Calculated properties

## zinc-blende GeSi (space group No. 216), ruthenium interstitial defect, μi = μi(pure element) for every species
HSE06 results
remark: a lower state may be missing; a hybrid suits this metal reservoir poorly; not checked against measurements
midgap formation energy: 1.69 eV
preferred defect charge q with the electron chemical potential at mid-gap: 0.00 e
energy of formation for net charge +1 with the electron chemical potential at the VBM: 1.67 eV
energy of formation for net charge 0 with the electron chemical potential at the VBM: 1.69 eV

## zinc-blende GaP (space group F-43m), interstitial Cu, with the pure elements as reservoirs
HSE06 results
remark: a lower state may be missing; not checked against measurements
midgap formation energy: 1.56 eV
preferred defect charge q with the electron chemical potential at mid-gap: 1 e
energy of formation for net charge +1 with the electron chemical potential at the VBM: 0.43 eV
energy of formation for net charge 0 with the electron chemical potential at the VBM: 2.54 eV

## WO3 (space group No. 14), tin-on-tungsten substitution, μi = μi(pure element) for every species
r²SCAN with HSE06 band edges results
remark: not checked against measurements
midgap formation energy: 5.65 eV
preferred defect charge q with the electron chemical potential at mid-gap: -2 e

## ferroelectric orthorhombic HfO2, bromine-on-oxygen substitution, substitutional 4a site bonded to 3 Hf and 1 O, mean bond length at the site 2.21 Å, atoms exchanged with the pure elemental phases
r²SCAN with HSE06 band edges results
remark: not converged with the cell's size; not checked against measurements
midgap formation energy: 6.30 eV
preferred defect charge q with the electron chemical potential at mid-gap: 1 e

## In4AsP3 (space group P-43m), interstitial Ta, an ordered alloy, with the pure elements as reservoirs
rev-vdW-DF2 with HSE06 band edges results
remark: a lower state may be missing; not checked against measurements
midgap formation energy: 3.40 eV
preferred defect charge q with the electron chemical potential at mid-gap: 2 e

## AlN, platinum interstitial defect, μi = μi(pure element) for every species
rev-vdW-DF2 with HSE06 band edges results
remark: a lower state may be missing; not checked against measurements
midgap formation energy: 7.70 eV
preferred defect charge q with the electron chemical potential at mid-gap: 0.00 e

## h-BN (space group No. 194), chlorine interstitial defect, μi = μi(pure element) for every species
HSE06 results
remark: a lower state may be missing; not checked against measurements
midgap formation energy: 2.99 eV
preferred defect charge q with the electron chemical potential at mid-gap: -1 e
energy of formation for net charge +1 with the electron chemical potential at the VBM: 2.65 eV
energy of formation for net charge 0 with the electron chemical potential at the VBM: 3.93 eV
energy of formation for net charge -1 with the electron chemical potential at the VBM: 5.75 eV

## bixbyite Sc2O3, phosphorus-on-oxygen substitution, μi = μi(pure element) for every species
r²SCAN with HSE06 band edges results
remark: not checked against measurements
midgap formation energy: 7.52 eV
preferred defect charge q with the electron chemical potential at mid-gap: 1 e

## zinc-blende AlP, magnesium interstitial defect, μi = μi(pure element) for every species
r²SCAN with HSE06 band edges results
remark: a lower state may be missing; not checked against measurements
midgap formation energy: 0.98 eV
preferred defect charge q with the electron chemical potential at mid-gap: 2 e

## α-GeTe, iron-on-germanium substitution, μi = μi(pure element) for every species
HSE06 results
remark: a hybrid suits this metal reservoir poorly; not checked against measurements
midgap formation energy: -0.24 eV
preferred defect charge q with the electron chemical potential at mid-gap: 0.00 e
energy of formation for net charge 0 with the electron chemical potential at the VBM: -0.24 eV
energy of formation for net charge -1 with the electron chemical potential at the VBM: 0.42 eV

## GaAl7N8 (space group Cm), Mg on Al's site, an ordered alloy, on the 2a site with 4 N neighbours at a mean 1.90 Å, with the pure elements as reservoirs
HSE06 results
remark: not checked against measurements
midgap formation energy: 1.93 eV
preferred defect charge q with the electron chemical potential at mid-gap: -1 e
energy of formation for net charge 0 with the electron chemical potential at the VBM: 3.93 eV
energy of formation for net charge -1 with the electron chemical potential at the VBM: 4.54 eV

## ferroelectric LiNbO3 (space group R3c), Ta on Nb's site, with the pure elements as reservoirs
rev-vdW-DF2 with HSE06 band edges results
remark: not checked against measurements
midgap formation energy: -0.65 eV
preferred defect charge q with the electron chemical potential at mid-gap: 0.00 e

## InAs, nickel-on-indium substitution, μi = μi(pure element) for every species
r²SCAN+rVV10 with HSE06 band edges results
remark: not checked against measurements
midgap formation energy: 1.85 eV
preferred defect charge q with the electron chemical potential at mid-gap: 0.00 e

## In3AlAs4 (space group No. 215), boron interstitial defect, ordered structure, atoms exchanged with the bulk elements
HSE06 results
remark: a lower state may be missing; not checked against measurements
midgap formation energy: 3.35 eV
preferred defect charge q with the electron chemical potential at mid-gap: 1 e
energy of formation for net charge +3 with the electron chemical potential at the VBM: 2.56 eV
energy of formation for net charge +1 with the electron chemical potential at the VBM: 2.84 eV

## zircon-type ZrSiO4, argon interstitial defect, μi = μi(pure element) for every species
HSE06 results
remark: a lower state may be missing; not checked against measurements
midgap formation energy: 7.69 eV
preferred defect charge q with the electron chemical potential at mid-gap: 0.00 e
energy of formation for net charge 0 with the electron chemical potential at the VBM: 7.69 eV

## Al7BN8 (space group Cm), Zn on B's site, an ordered alloy, with the pure elements as reservoirs
r²SCAN with HSE06 band edges results
remark: not converged with the cell's size; not checked against measurements
midgap formation energy: 0.11 eV
preferred defect charge q with the electron chemical potential at mid-gap: -1 e